DFT results

Hf-for-Se substitution in a freestanding 2H-phase WSe₂ monolayer by dielectric-dependent range-separated hybrid r2SCAN → ground-state charge for electron chemical potential at midgap 0.00 e, maximum stable defect charge q_max 1 e, smallest stable q (signed) 0.00 e
Zr-for-Mo substitution in a freestanding 2H-phase MoTe₂ monolayer by r2SCAN+rVV10 → ground-state charge for electron chemical potential at midgap -1 e
CH substituting for Se in freestanding monolayer 2H-MoSe₂ by rev-vdW-DF2 → ground-state charge for electron chemical potential at midgap -1 e
Ta on Mo's site beside O on S's site in free-standing monolayer 2H-MoS2 by rev-vdW-DF2 → ground-state charge for electron chemical potential at midgap -1 e
tungsten adatom on a free-standing trigonal-prismatic (2H) WS₂ monolayer by hybrid DFT (HSE06) → ground-state charge for electron chemical potential at midgap 0.00 e, maximum stable defect charge q_max 1 e, smallest stable q (signed) -1 e
Ge on B's site beside a vacancy of N in free-standing monolayer h-BN by hybrid DFT (HSE06) → ground-state charge for electron chemical potential at midgap 0.00 e, maximum stable defect charge q_max 1 e, smallest stable q (signed) -1 e